First-principles data

Mo3 O12 Sc2 (No. 60) was studied in r2SCAN, where its conduction-band polaron mass equals 5.4 m₀.

Ge2 Sb1 Sr5 (No. 140) was studied in r2SCAN, where its ΔHf equals -0.9 eV/atom.

MgIr2B2 (Fddd) was studied in r2SCAN, where its magnitude of the Ir quadrupole coupling constant equals 817 MHz and its highest ν_NQR(Ir) equals 415 MHz.

Within r2SCAN, Ir-193 Mossbauer data on Bi1 Ir1 Mg3 (No. 51) is found to have a ΔEQ(Ir) of -4.09 mm/s, a Vzz at the Ir nucleus of -25.8 ×10²¹ V/m² and an Ir-site field-gradient asymmetry parameter of 0.40.

Within GW (G₀W₀@HSE06), Cu2 Hg1 S3 Se1 Sn1 (No. 8) is found to have a calculated min. direct gap of 0.76 eV.

K1 O8 Os2 (No. 2) was studied in r²SCAN+rVV10, where its Vzz at the Os nucleus equals -8.70 ×10²¹ V/m² and its Os-site field-gradient asymmetry parameter equals 0.36.

ZrMoMn4 (F-43m) was studied in r²SCAN+SOC, where its anisotropy constant K equals 1.46 MJ/m³.

Co13 Ga3 (No. 38) was studied in r²SCAN+SOC, where its anisotropy constant K equals 0.11 MJ/m³, its μ₀H_a equals 0.21 T and its theoretical (BH)_max equals 194 kJ/m³.

Within r²SCAN+rVV10, I5 Rb6 (No. 12) is found to have a total magnetic moment per atom of 0.0 μ_B/atom.

Au-197 Mossbauer data on Au1 Ca3 Ga3 Ge2 (No. 189) was studied in r2SCAN, where its ΔEQ(Au) equals -0.26 mm/s, its Vzz at the Au nucleus equals -2.50 ×10²¹ V/m² and its Au-site field-gradient asymmetry parameter equals 0.00.

A native titanium interstitial in Hf7 O16 Ti1 (No. 1) (under the most favorable growth conditions for the defect) was studied in r²SCAN with HSE06 band edges (remark: further charges may be stable), where its formation energy with the Fermi level at midgap equals -0.45 eV.

Within r²SCAN with HSE06 band edges, bismuth-site tin in B4 Ba1 Bi2 O10 (No. 14) (4e site (0.27, 0.65, 0.63)) is found to have a PL band width W(300 K) for electron capture by the 0 state of 0.76 eV.

A germanium-on-magnesium antisite in Ag2 Ge1 Mg1 O4 (No. 82) (Δμ from equilibrium with the host's decomposition products) was studied in r²SCAN with HSE06 band edges (remark: further charges may be stable), where its E_form at the VBM (q = +2) equals -1.55 eV, its E_form at the VBM (q = +1) equals 0.24 eV and its E_form at the VBM (q = 0) equals 2.17 eV.

Within r²SCAN with HSE06 band edges, niobium-site tungsten in t-LaNbO₄ is found to have a zero-phonon line for hole capture in charge state 0 of 4.49 eV, a lattice relaxation energy for hole capture by the 0 charge state of 1.06 eV, an average phonon energy for hole capture in charge state 0 of 82 meV, a lower bound on the Huang–Rhys factor S for hole capture in charge state 0 of 13.0, a ΔEb (classical, nonradiative hole capture, q = 0) of 2.76 eV and a PL peak position for radiative hole capture by the 0 charge state of 3.42 eV.

Co1 Ni2 Sc3 (No. 65) was studied in r²SCAN+SOC, where its anisotropy constant K equals 0.0011 MJ/m³ and its anisotropy energy E_ani equals 0.0006 meV per magnetic atom.

Br on O's site in anatase TiO2 (I41/amd) (in the growth that favours it most) was studied in r²SCAN with HSE06 band edges (remark: further charges may be stable), where its formation energy with the Fermi level at midgap equals 1.08 eV.

Within r2SCAN, Ir-193 Mossbauer data on Ga2 Ir2 Ni1 Zn1 Zr3 (No. 38) is found to have a ΔEQ(Ir) of 5.91 mm/s, a Vzz at the Ir nucleus of 38.3 ×10²¹ V/m² and an Ir-site field-gradient asymmetry parameter of 0.01.

Mn1 Te6 Ti3 (No. 148) was studied in r²SCAN+SOC, where its anisotropy constant K equals -0.66 MJ/m³ and its anisotropy energy E_ani equals -0.27 meV per magnetic atom.

Within r²SCAN+SOC, Co2 Fe3 Ti4 (No. 164) is found to have an anisotropy constant K of 0.17 MJ/m³, an anisotropy energy E_ani of 0.025 meV per magnetic atom, a μ₀H_a of 0.82 T, a magnetic hardness parameter of 0.89 and a theoretical (BH)_max of 53 kJ/m³.

P-type transport in N4 Ti2 Zr1 (No. 63) was studied in r²SCAN+SOC (remark: The undoped crystal's own electrons and holes change the coefficient by 10 μV/K or more up to 10²¹ per cm³ at 300 K, up to 10²¹ at 600 K and up to 10²¹ at 900 K, and the second set's often at heavier doping and lower temperature too. Those values hang on the overlap, and on giving electrons and holes the same relaxation time. r2SCAN can close a real gap. HSE06 gives these bands no gap), where its thermoelectric power (TEP) at 600 K with doping of 1e+18 per cubic centimetre equals 4 uV/K.

Within r2SCAN, Ce3 Na4 S8 Y1 (No. 166) is found to have an average volume of sodium atoms by Bader partitioning of 9.7 Å3, an average volume of cerium atoms by Bader partitioning of 20.2 Å3, an average volume of yttrium atoms by Bader partitioning of 14.8 Å3 and an average volume of sulfur atoms by Bader partitioning of 34.5 Å3.

Within r²SCAN+rVV10, O8 P2 W1 (No. 12) is found to have an RMS atomic displacement (W, a axis, 298 K) of 0.076 Å, a root mean square displacement (RMSD) of W along the crystallographic b axis at 298 K of 0.056 Å, a r.m.s. amplitude of thermal vibration of W along the c-axis at T = 298 K of 0.063 Å, an RMS atomic displacement (P, a axis, 298 K) of 0.085 Å, a root mean square displacement (RMSD) of P along the crystallographic b axis at 298 K of 0.069 Å and a r.m.s. amplitude of thermal vibration of P along the c-axis at T = 298 K of 0.059 Å.

Ag2 La5 Sb1 (No. 140) was studied in r2SCAN, where its average volume of lanthanum atoms by Bader partitioning equals 28.4 Å3, its average volume of silver atoms by Bader partitioning equals 32.2 Å3 and its average volume of antimony atoms by Bader partitioning equals 42.5 Å3.

Within r²SCAN+rVV10 with HSE06 band edges, oxygen-site fluorine in Ge1 Hg2 O4 (No. 70) (Δμ from equilibrium with the host's decomposition products) is found to have a formation energy with the Fermi level at midgap of 0.16 eV.